Computed values

Q: What does PBEsol ΔSCF on r2SCAN+rVV10 geometries give for a surface O atom (bonded to Si, and to Zr of the adsorbate; 0.3 Å below the adsorbate-free surface's top heavy atom) beside the adsorbed product of the step O-Zr(C5H5)(NMe2)2* → O-ZrH(C5H5)(NMe2)* + MeN=CH2 (earlier: ZrCp(NMe2)3 binds at O-H and loses NMe2 as HNMe2) on α-cristobalite SiO2(101) with 4.9 single silanols per nm² (coverage 0.61 per nm²) (remark: its lab check passed, but had no case like this; the product may have lower forms)?
A: The O 1s binding energy (referenced to the vacuum level of the adsorbate-free surface, calibrated to one measured line) is 536.78 eV and the O 1s relative binding energy (substrate line set to zero) is -1.16 eV.